We ran ωB97X on AgCl₃Sn in P1 and found that its theoretical smallest direct gap is 8.633 eV.
We ran CHGNet 0.3.0 (machine-learned potential) on ordered Pd₂In₀.₅Ga₀.₅Al₂ in C2/m (uniaxial [001] strain of -3%, laterally clamped) (remark: doubtful: it relaxed to a cell whose proportions differ from the given one's by over 8%) and found that its energy relative to the unstrained cell is 5.723 meV/atom and its uniaxial stress, positive in tension is -3.591 GPa.
When Pt₆SnTa in P4/mmm is calculated with GGA-PBEsol (remark: without LO-TO splitting), the highest zone-center phonon frequency is 177 cm-1.
We ran PET-OMat-S (machine-learned potential) on CoCu₂ in C2/m (keeping the IrCu₂ lattice) and found that its lowest optical phonon at the zone centre (negative if imaginary) is 103.6 cm⁻¹.
When CoLaY in Immm (uniaxially strained by +0.8% along [100]) is calculated with r²SCAN, the density of states within about 0.2 eV of the Fermi level is 0.842 states/eV per atom, the energy relative to the unstrained cell is 0.453 meV/atom and the uniaxial stress, positive in tension is 0.570 GPa.
When BCY in P-6m2 is calculated with RPA@r2SCAN (remark: doubtful: the cell and its end members may not have kept one structure), the energy of mixing from YB2 and YC2 in the P6/mmm structure is -108.8 meV/atom.
When Ca₆Se₅ in C2/m is calculated with MACE-MPA-0+D3(BJ) (machine-learned potential), the volume is 27 Å³/atom.
We ran TM on chalcopyrite MgSiAs2 in I-42d and found that its formation energy is -0.3 eV/atom.
We ran HSE on ZnSnSbP in Cc and found that its hole mass (harmonic mean over directions) is 0.125 m_e and its energy of mixing from ZnSnP2 and ZnSnSb2 in the I-42d structure is 27.42 meV/atom.
When Ag₃As₂O₈Sc in C2/m (P = 6 GPa) is calculated with TASK, the theoretical band gap is 2.2 eV.
We ran HSE on LiTlI2 in Cmcm and found that its theoretical smallest direct gap is 3.839 eV and its hole mass (harmonic mean over directions) is 0.522 m_e.
When MgMoF6 in R-3 is calculated with HSE (remark: doubtful), the theoretical band gap is 2.1 eV.
When BaCaO₆SrW in F-43m is calculated with GGA-PBEsol, the volume is 14 Å³/atom.
When AlGa₄In₂P₇ in Imm2 (uniaxially strained by -1% along [100]) is calculated with r²SCAN, the energy relative to the unstrained cell is 0.879 meV/atom and the uniaxial stress, positive in tension is -1.300 GPa.
We ran OFR2 on YCo2P2 in I4/mmm (-2.4% biaxial strain in the (100) plane, other dimensions held) and found that its density of states within about 0.2 eV of the Fermi level is 0.382 states/eV per atom, its spin polarisation near the Fermi level is 4.94 %, its largest spin moment on one atom is 0.634 μB, its energy relative to the unstrained cell is 21.46 meV/atom and its mean in-plane stress, positive in tension is -10.61 GPa.
We ran TPSS on Mo₆NbW in Amm2 and found that its density of states within about 0.2 eV of the Fermi level is 0.566 states/eV per atom.
When Be₂Pb₅S₄Se₃ in R3m is calculated with GGA-PBEsol, the density is 7.210 g/cm³, the mean distance to the nearest neighbour is 2.664 Å, the lattice constant a is 3.903 Å, the lattice constant c is 74.34 Å and the mean distance from the Be site to its 6 nearest neighbours is 2.630 Å.
When SrTiPt in P4/nmm is calculated with HSE, the formation energy is -0.7 eV/atom.
We ran EAM (force field) on Co₇NiTi₄ in P2/m (P = 10 GPa) (remark: without LO-TO splitting) and found that its highest zone-center phonon frequency is 455 cm-1.
We ran HSE on Ag2In2Se3S in C2 and found that its volume is 27 Å³/atom.
We ran r²SCAN on Ca₂InNi in P4/mmm and found that its volume is 24 Å³/atom.
We ran GGA-PBEsol on In₂MgSe₆Zn₂ in P1 (ε_biax = +2% in the (100) plane, all other strains zero) and found that its energy relative to the unstrained cell is 5.468 meV/atom and its mean in-plane stress, positive in tension is 1.627 GPa.
We ran r²SCAN on tetragonal O₄SrW (uniaxially strained by +1.5% along [110]) and found that its static dielectric constant is 9. Experiment gives unstrained O4SrW (scheelite, I41/a) a static permittivity of 8.1 (ceramic, at microwave frequency).
When MgTiCu2 in P4/mmm is calculated with GGA-PBEsol (remark: without LO-TO splitting), the highest zone-center phonon frequency is 279 cm-1.